Computed values

DFT-PBEsol predicts that WSiC2 [P3m1] (+4.5% shear strain between [11-20] and [1-100]) has a mean nearest-neighbor separation of 1.915 angstrom, a shortest W–neighbor distance in the first coordination shell of 1.976 angstrom and a d_max from W to its first coordination shell of 2.097 angstrom.
DFT-PBEsol gives chromium nitride (CrN) [P6_3mc] (at the lattice parameters of MoN) (remark: doubtful) a mean nearest-neighbor separation of 1.964 angstrom and an average distance from the Cr site to its 6 nearest neighbors of 2.166 angstrom.
PBE+D3(BJ) gives V2S2SeTe [P3m1] (on the lattice of Mo2S2SeTe) a mean nearest-neighbor separation of 2.458 angstrom and an average distance from the V site to its 6 nearest neighbors of 2.479 angstrom.
DFT-PBEsol predicts that a sheet of tungsten molybdenum sulfide WMoS4 (uniaxial strain of +1.5% in the sheet plane, transverse to the shortest primitive vector, no Poisson relaxation) has a mean nearest-neighbor separation of 2.403 angstrom, a height difference Δz between the highest and lowest atoms of 3.451 angstrom, a shortest Mo–neighbor distance in the first coordination shell of 2.374 angstrom and a d_max from Mo to its first coordination shell of 2.765 angstrom.
DFT-PBEsol predicts that intermetallic Co7Cu3 [Amm2] ([010] axis strained by +2%, remaining dimensions unchanged) has a mean nearest-neighbor separation of 2.453 angstrom, a shortest Co–neighbor distance in the first coordination shell of 2.427 angstrom and a d_max from Co to its first coordination shell of 2.576 angstrom.
DFT-r2SCAN gives In2AlAsSb2 [Imm2] (+3.6% biaxial (100) strain at constant perpendicular cell length) a mean nearest-neighbor separation of 2.692 angstrom, a shortest Al–neighbor distance in the first coordination shell of 2.595 angstrom and a d_max from Al to its first coordination shell of 2.746 angstrom.
DFT-r2SCAN predicts that MgCdZn2O4 [P3m1] (+2.25% biaxial strain in the (0001) plane, other dimensions held) has a mean nearest-neighbor separation of 2.025 angstrom, a shortest Cd–neighbor distance in the first coordination shell of 2.165 angstrom and a d_max from Cd to its first coordination shell of 2.260 angstrom.
DFT-PBE gives dolomite-type MgCdC2O6 (applied [1-100]–[0001] shear of +3.6%) a mean nearest-neighbor separation of 1.478 angstrom, a shortest O–neighbor distance in the first coordination shell of 1.296 angstrom and a d_max from O to its first coordination shell of 1.300 angstrom.